Simulation summary

## gaseous WO2Br2
PBE0-D3(BJ) results
W-Br bond length (central atom to ligand): 2.392 Å
W-O bond length (central atom to ligand): 1.686 Å
intrinsic atomic orbital (IAO) charge on the central W: 1.58 e
Bader partial charge on the central tungsten atom: 2.58 e